{"formula": "hydroxylated (-111) surface of monoclinic HfO2 with 2.3 terminal OH/nm² and 2.3 bridging OH/nm²", "case": "band of the symmetric W-F stretch of F bonded to W (one mode per cell) at the reacting site after the step O-H* + WF6 → O-WF5* + HF, cell covering 1.3 square nanometres", "xc": "r2SCAN+rVV10", "remark": "such values missed their lab check in r2SCAN+rVV10; other bonds also changed, which the equation doesn't show; the product may have lower forms", "harmonic wavenumber [cm⁻¹]": 710, "harmonic wavenumber after deuteration (H → D) [cm⁻¹]": 712}
{"formula": "non-crystalline Ga-Zn oxide of metal composition Ga:Zn = 1:2", "case": "O atom (bonded to 1 Ga and 3 Zn; 3.34 Å from the defect) at an O vacancy holding one H (charge -1; as H on metal; the missing O was bonded to 1 Ga and 3 Zn; nearest metals Ga at 1.7 Å, Zn at 1.9 Å, Zn at 2.1 Å, Zn at 2.3 Å and Ga at 3.5 Å)", "xc": "HSE06 on r2SCAN geometries", "remark": "such values missed their lab check; a learned potential made the glass; metals trap two of the electrons, and in HSE06 such forms are almost never as stable as charge +1", "¹⁷O quadrupole coupling C_Q (eQV_zz/h) [MHz]": -2.83}
{"formula": "unsupported 6-cation-layer slab model of the rutile (P42/mnm) SnO2 (110) surface", "case": "2×1 cell with bare faces: 1 Ti substituted for Sn, 43 Å² cell, dopants in the central layers", "xc": "r2SCAN+rVV10", "remark": "not checked against measurements", "solution energy (taking up rutile TiO2 and giving off rutile SnO2) [eV per Ti]": 0.348, "magnitude of the doping-induced change in the vacuum-level step [eV]": 0.11}
{"formula": "vacancy-compensated Y-doped Pca2₁ HfO2, Y on 6.25% of cation sites and vacancies on 1.56% of O sites", "case": "(001) film, +1% biaxial strain, Hf30Y2O63 SQS cell, homogeneous polarization switching via Pbcm with O crossing the cation planes", "xc": "r2SCAN+rVV10", "VTS per cation [Å^3]": 33.06, "computed energy gap (at the transition state) [eV]": 3.76}